Sc6Cu2Ga3Sn (space group I4mm, #107) by r2SCAN => volume per atom 18.8 A^3/atom
Ti3Ir2PdGaAl2 (space group Amm2, #38) by r2SCAN => calculated E_gap 0.00 eV